Compound	Case	Method	Remark	Result
α-cristobalite SiO2(101) with 4.9 single silanols per nm²	N atom (in a molecule with no bond to the surface; bonded to 2 C and Mo; one of 4 alike) of intact adsorbed Mo(NMe2)4, coverage 0.61 per nm²	r2SCAN+rVV10	-	bonded N–C distance 1.45 Å; bonded N–Mo distance 1.93 Å; vertical distance above the highest heavy atom of the adsorbate-free surface 2.6 Å
amorphous Al2O3 surface at a coverage of 7.2 OH per nm²	N atom (bonded to 2 C and Zr, and to Al of the surface) of intact adsorbed ZrCp(NMe2)3, adsorbed at a surface density of 0.45 × 10¹⁴ per cm²	r2SCAN+rVV10	one small patch, and a learned potential made the glass; the surface is metastable, as it has a lower form; at best metastable, as a reacted form is lower; a bond of the surface opens	bonded N–C distance 1.48 Å; bonded N–Zr distance 2.36 Å; r(N_ads–Al_surf) 1.98 Å; vertical distance above the highest heavy atom of the adsorbate-free surface 0.2 Å
amorphous InGaZnO4 with 6.9 OH per nm²	N atom (in C4H12N2Sn; bonded to 2 C and Sn; one of 2 alike) of the adsorbed product of the step O-H* + O-Sn(NMe2)3* → (O)2Sn(NMe2)2* + HNMe2 (earlier: Sn(NMe2)4 binds at O-H and loses NMe2 as HNMe2), coverage 0.86 per nm²	r2SCAN+rVV10	one small patch, and a learned potential made the glass; the surface is metastable, as it has a lower form; the product may have lower forms	bonded N–C distance 1.45 Å; bonded N–Sn distance 2.03 Å; vertical distance above the highest heavy atom of the adsorbate-free surface 2.3 Å